HSE06+SOC run on AgIn₅Se₄S₄ (P4̄2m), conduction electrons finished: Seebeck coefficient S at T = 300 K and doping concentration 1e+18 cm⁻³ = -275 μV K⁻¹, Seebeck coefficient S at T = 300 K and doping concentration 1e+19 cm⁻³ = -108 μV K⁻¹, Seebeck coefficient S at T = 300 K and doping concentration 1e+20 cm⁻³ = -29 μV K⁻¹
HSE06+SOC run on L12 LuAl3 (Pm-3m), holes finished: Seebeck coefficient S at T = 300 K and doping concentration 1e+18 cm⁻³ = 1 μV K⁻¹, Seebeck coefficient S at T = 300 K and doping concentration 1e+19 cm⁻³ = 1 μV K⁻¹, Seebeck coefficient S at T = 300 K and doping concentration 1e+20 cm⁻³ = 1 μV K⁻¹, Seebeck coefficient S at T = 300 K and doping concentration 1e+21 cm⁻³ = 0 μV K⁻¹
r²SCAN+SOC run on CaHI (calcium hydride iodide) (P4/nmm), mobile holes (h⁺) finished: Seebeck coefficient S at T = 300 K and doping concentration 1e+18 cm⁻³ = 487 μV K⁻¹, Seebeck coefficient S at T = 300 K and doping concentration 1e+19 cm⁻³ = 292 μV K⁻¹, Seebeck coefficient S at T = 300 K and doping concentration 1e+20 cm⁻³ = 124 μV K⁻¹, Seebeck coefficient S at T = 300 K and doping concentration 1e+21 cm⁻³ = 40 μV K⁻¹
r²SCAN+SOC run on BaTiO₃ (barium titanium oxide) (P2₁/m), conduction electrons finished: Seebeck coefficient S at T = 300 K and doping concentration 1e+18 cm⁻³ = -678 μV K⁻¹, Seebeck coefficient S at T = 300 K and doping concentration 1e+19 cm⁻³ = -479 μV K⁻¹, Seebeck coefficient S at T = 300 K and doping concentration 1e+20 cm⁻³ = -284 μV K⁻¹, Seebeck coefficient S at T = 300 K and doping concentration 1e+21 cm⁻³ = -108 μV K⁻¹
r²SCAN+SOC run on HgCd₂O₃ (Imm2), mobile holes (h⁺) (remark: The undoped crystal's own electrons and holes change the coefficient by 10 μV/K or more up to 10²⁰ per cm³ at 300 K, up to 10²⁰ at 600 K and up to 10²¹ at 900 K, and the second set's often at heavier doping and lower temperature too. Those values, of which some even have their sign reversed, hang on the gap, and on giving electrons and holes the same relaxation time. r2SCAN usually makes a gap too narrow. HSE06 gives these bands a gap of 0.29 eV) finished: Seebeck coefficient S at T = 300 K and doping concentration 1e+18 cm⁻³ = -87 μV K⁻¹, Seebeck coefficient S at T = 300 K and doping concentration 1e+19 cm⁻³ = -25 μV K⁻¹, Seebeck coefficient S at T = 300 K and doping concentration 1e+20 cm⁻³ = 219 μV K⁻¹, Seebeck coefficient S at T = 300 K and doping concentration 1e+21 cm⁻³ = 106 μV K⁻¹
r²SCAN+SOC run on BiCuSnS₄ (Imma), mobile holes (h⁺) (remark: The undoped crystal's own electrons and holes change the coefficient by 10 μV/K or more up to 10²⁰ per cm³ at 300 K, up to 10²⁰ at 600 K and up to 10²¹ at 900 K, and the second set's often at heavier doping and lower temperature too. Those values, of which some even have their sign reversed, hang on the overlap, and on giving electrons and holes the same relaxation time. r2SCAN can close a real gap. HSE06 gives these bands a gap of 0.29 eV) finished: Seebeck coefficient S at T = 300 K and doping concentration 1e+18 cm⁻³ = -6 μV K⁻¹, Seebeck coefficient S at T = 300 K and doping concentration 1e+19 cm⁻³ = 14 μV K⁻¹, Seebeck coefficient S at T = 300 K and doping concentration 1e+20 cm⁻³ = 132 μV K⁻¹, Seebeck coefficient S at T = 300 K and doping concentration 1e+21 cm⁻³ = 71 μV K⁻¹
r²SCAN+SOC run on SrH₂ (strontium dihydride) (P6₃/mmc), conduction electrons finished: Seebeck coefficient S at T = 300 K and doping concentration 1e+18 cm⁻³ = -508 μV K⁻¹, Seebeck coefficient S at T = 300 K and doping concentration 1e+19 cm⁻³ = -312 μV K⁻¹, Seebeck coefficient S at T = 300 K and doping concentration 1e+20 cm⁻³ = -135 μV K⁻¹, Seebeck coefficient S at T = 300 K and doping concentration 1e+21 cm⁻³ = -35 μV K⁻¹
HSE06+SOC run on Pt₃Ge (I4/mcm), mobile holes (h⁺) finished: Seebeck coefficient S at T = 300 K and doping concentration 1e+18 cm⁻³ = 50 μV K⁻¹, Seebeck coefficient S at T = 300 K and doping concentration 1e+19 cm⁻³ = 52 μV K⁻¹, Seebeck coefficient S at T = 300 K and doping concentration 1e+20 cm⁻³ = 63 μV K⁻¹, Seebeck coefficient S at T = 300 K and doping concentration 1e+21 cm⁻³ = 62 μV K⁻¹
r²SCAN+SOC run on Sb₈Te₉ (R3̄m), mobile holes (h⁺) (remark: The undoped crystal's own electrons and holes change the coefficient by 10 μV/K or more up to 10¹⁹ per cm³ at 300 K, up to 10²⁰ at 600 K and up to 10²⁰ at 900 K, and the second set's often at heavier doping and lower temperature too. Those values, of which some even have their sign reversed, hang on the overlap, and on giving electrons and holes the same relaxation time. r2SCAN can close a real gap. HSE06 gives these bands no gap) finished: Seebeck coefficient S at T = 300 K and doping concentration 1e+18 cm⁻³ = 64 μV K⁻¹, Seebeck coefficient S at T = 300 K and doping concentration 1e+19 cm⁻³ = 77 μV K⁻¹, Seebeck coefficient S at T = 300 K and doping concentration 1e+20 cm⁻³ = 55 μV K⁻¹, Seebeck coefficient S at T = 300 K and doping concentration 1e+21 cm⁻³ = 38 μV K⁻¹
HSE06+SOC run on CrB-type tantalum monoboride, conduction electrons finished: Seebeck coefficient S at T = 300 K and doping concentration 1e+18 cm⁻³ = -13 μV K⁻¹, Seebeck coefficient S at T = 300 K and doping concentration 1e+19 cm⁻³ = -13 μV K⁻¹, Seebeck coefficient S at T = 300 K and doping concentration 1e+20 cm⁻³ = -13 μV K⁻¹, Seebeck coefficient S at T = 300 K and doping concentration 1e+21 cm⁻³ = -12 μV K⁻¹
HSE06 run on KPrTe₂ (R3̄m), mobile holes (h⁺) finished: Seebeck coefficient S at T = 300 K and doping concentration 1e+18 cm⁻³ = 496 μV K⁻¹, Seebeck coefficient S at T = 300 K and doping concentration 1e+19 cm⁻³ = 301 μV K⁻¹, Seebeck coefficient S at T = 300 K and doping concentration 1e+20 cm⁻³ = 130 μV K⁻¹, Seebeck coefficient S at T = 300 K and doping concentration 1e+21 cm⁻³ = 35 μV K⁻¹
HSE06+SOC run on Ag2ZnIn2S5 (Cm), electrons finished: Seebeck coefficient S at T = 300 K and doping concentration 1e+18 cm⁻³ = -271 μV K⁻¹, Seebeck coefficient S at T = 300 K and doping concentration 1e+19 cm⁻³ = -106 μV K⁻¹, Seebeck coefficient S at T = 300 K and doping concentration 1e+20 cm⁻³ = -29 μV K⁻¹
r²SCAN+SOC run on LiSr₂Si₃ (Fddd), mobile holes (h⁺) (remark: The undoped crystal's own electrons and holes change the coefficient by 10 μV/K or more up to 10²⁰ per cm³ at 300 K, up to 10²⁰ at 600 K and up to 10²¹ at 900 K, and the second set's often at heavier doping and lower temperature too. Those values, of which some even have their sign reversed, hang on the gap, and on giving electrons and holes the same relaxation time. r2SCAN usually makes a gap too narrow. HSE06 gives these bands no gap) finished: Seebeck coefficient S at T = 300 K and doping concentration 1e+18 cm⁻³ = 25 μV K⁻¹, Seebeck coefficient S at T = 300 K and doping concentration 1e+19 cm⁻³ = 45 μV K⁻¹, Seebeck coefficient S at T = 300 K and doping concentration 1e+20 cm⁻³ = 129 μV K⁻¹, Seebeck coefficient S at T = 300 K and doping concentration 1e+21 cm⁻³ = 45 μV K⁻¹
r²SCAN+SOC run on Li₂O₂ (dilithium peroxide) (Immm), mobile holes (h⁺) finished: Seebeck coefficient S at T = 300 K and doping concentration 1e+18 cm⁻³ = 610 μV K⁻¹, Seebeck coefficient S at T = 300 K and doping concentration 1e+19 cm⁻³ = 412 μV K⁻¹, Seebeck coefficient S at T = 300 K and doping concentration 1e+20 cm⁻³ = 222 μV K⁻¹, Seebeck coefficient S at T = 300 K and doping concentration 1e+21 cm⁻³ = 80 μV K⁻¹
r²SCAN+SOC run on NaZn4As3 (R-3m), electrons (remark: The undoped crystal's own electrons and holes change the coefficient by 10 μV/K or more up to 10¹⁹ per cm³ at 600 K and up to 10¹⁹ at 900 K, and the second set's often at heavier doping and lower temperature too. Those values hang on the gap, and on giving electrons and holes the same relaxation time. r2SCAN usually makes a gap too narrow. HSE06 gives these bands a gap of 0.66 eV) finished: Seebeck coefficient S at T = 300 K and doping concentration 1e+18 cm⁻³ = -525 μV K⁻¹, Seebeck coefficient S at T = 300 K and doping concentration 1e+19 cm⁻³ = -330 μV K⁻¹, Seebeck coefficient S at T = 300 K and doping concentration 1e+20 cm⁻³ = -144 μV K⁻¹, Seebeck coefficient S at T = 300 K and doping concentration 1e+21 cm⁻³ = -33 μV K⁻¹
HSE06+SOC run on tetragonal zirconium oxide sulfide (P4/nmm), mobile holes (h⁺) finished: Seebeck coefficient S at T = 300 K and doping concentration 1e+18 cm⁻³ = 438 μV K⁻¹, Seebeck coefficient S at T = 300 K and doping concentration 1e+19 cm⁻³ = 250 μV K⁻¹, Seebeck coefficient S at T = 300 K and doping concentration 1e+20 cm⁻³ = 116 μV K⁻¹, Seebeck coefficient S at T = 300 K and doping concentration 1e+21 cm⁻³ = 34 μV K⁻¹